{"compound": "titanium trialuminide", "space_group": "I4/mmm", "system": "C_i, D022 structure", "method": "PBEsol + defect scattering theory", "remark": "not checked against measurements", "average residual resistivity per at.% over crystal directions, dilute limit [μΩ cm per at.%]": 5.07}